Computed values

Formula  Space group  Case  Functional  Remark  Result
Ga3Al5P5As3  Cm  Si substituting for Ga (site 3 of 3), 1 in 6  HSE06  -  calculated largest Eg near the Fermi energy 1.927 eV; calculated energy separation between the highest filled and lowest empty states 0.000 eV
Ba₂Ca₂SbBiS  I4mm, #107  Se-on-S substitution, site fraction 1/5  MS-PBEl  doubtful: it includes the strain energy of another functional's geometry  substitutional energy 0.68 eV
Ag2Cu7  R-3  -  r²SCAN-L  doubtful: it includes the strain energy of another functional's geometry  formation energy 0.10 eV per atom
CaZnO₂  P3₁21, #152  Ag-on-Zn substitution, site fraction 1/9  SOGGA11  -  total magnetization of the cell 1 μB; largest atomic spin magnetic moment 0.319 μB
Y₂FeCo₃Si₄  P4̄m2, #115  -  optB86b-vdW  -  density of states within about 0.4 eV of the Fermi energy 0.606 states/eV per atom
Ir₂Rh  I4/mmm, #139  (101) surface plane, d_slab = 10.5 Å  rSCAN  doubtful: it includes the strain energy of another functional's geometry  γ_surf 2.78 J m⁻²
Ga₈N₇P  Cm, #8  neutral vacancy on the N sublattice (site 5 of 5), 32-atom supercell, elemental reference states  PBEsol  -  energy of formation 3.22 eV
Sn₃Ge₅S₂Se₄Te₂  I4mm, #107  -  PBEsol  doubtful: the cell and its end members may not have kept one structure  ΔE_mix vs. P4mm Sn₄SSe₂Te and P4mm Ge₄SSe₂Te -4.300 meV/atom
Lu₃NiGa₂In₂Ge  Amm2, #38  -  PBEsol  -  V/N 19.2 A^3/atom
Ti₈N₃O₂  C2/m, #12  (110) surface plane, d_slab = 10.1 Å  r2SCAN  doubtful: it includes the strain energy of another functional's geometry  γ_surf 2.12 J m⁻²
chalcopyrite MgGeAs₂  -  Ta-on-Ge substitution, site fraction 1/8  r²SCAN+rVV10  -  calculated largest Eg near the Fermi energy 0.618 eV; calculated energy separation between the highest filled and lowest empty states 0.306 eV
ScGaAlInN₄  Pm, #6  Mg-on-Sc substitution, site fraction 1/4  r2SCAN  -  a-axis length 5.432 Å; unit-cell parameter b 3.290 Å; cell length c 5.728 Å; mean dopant–neighbour distance over the 4 closest atoms 2.053 Å; change in average atomic volume -0.739 %
MgPtIn₄  I4/mcm, #140  Al-on-Pt substitution, site fraction 1/4  r²SCAN+rVV10  -  density of states within about 0.4 eV of the Fermi energy 0.278 states/eV per atom
MgVPd₁₄  P4/mmm, #123  Ag-on-Pd substitution (site 1 of 5), site fraction 1/28  r2SCAN  -  a-axis length 5.518 Å; cell length c 7.847 Å; mean dopant–neighbour distance over the 12 closest atoms 2.810 Å; change in average atomic volume 0.521 %
Ba2TbSbO6  Fm-3m  (110) surface, 8.9 Å film  PBEsol  doubtful: the run may have ended in a false, metastable or unconverged electronic or spin state  workfunction 3.46 eV
InAl₂P₂Sb  Cm, #8  Se-on-P substitution (next to 2 Al and 2 In), x_Se = 25%  HSE06  -  calculated largest Eg near the Fermi energy 1.514 eV; calculated energy separation between the highest filled and lowest empty states 0.000 eV
Y3PO3  P-1  neutral P vacancy, 28-atom cell  r2SCAN  -  average nearest-neighbor outward relaxation at the defect site 0.011 Å; maximum displacement of a host atom from its unrelaxed position 0.120 Å
LaAgO  P4/nmm, #129  (100) surface plane, d_slab = 8.0 Å  LDA  doubtful: it includes the strain energy of another functional's geometry  γ_surf 0.73 J m⁻²
Nb₃Au₂  I4/mmm, #139  (110) surface plane, d_slab = 9.5 Å  r²SCAN+SOC  -  density of states within about 0.2 eV of the Fermi energy 0.703 states/eV per atom
Sr₂PtZn₇  P4̄m2, #115  -  r²SCAN+SOC  -  density of states within about 0.4 eV of the Fermi energy 0.449 states/eV per atom
NiBiTe  P3m1, #156  (112̄0) surface plane, d_slab = 16.0 Å  r²SCAN+rVV10  doubtful: it includes the strain energy of another functional's geometry  γ_surf 0.84 J m⁻²
Ca₂MgCoS₄  Pmm2, #25  -  r2SCAN  -  density of states within about 0.4 eV of the Fermi energy 0.239 states/eV per atom; spin polarisation near the Fermi level -52.25 %; largest atomic spin magnetic moment 2.061 μB
ZrTi₂N₄  Cmcm, #63  Sb-on-Ti substitution, site fraction 1/12  HSE06  -  substitutional energy 5.48 eV
La₄HfZrO₁₀  Amm2, #38  neutral vacancy on the O sublattice (next to 1 Hf), 48-atom supercell, elemental reference states  HSE06  doubtful  energy of formation 6.60 eV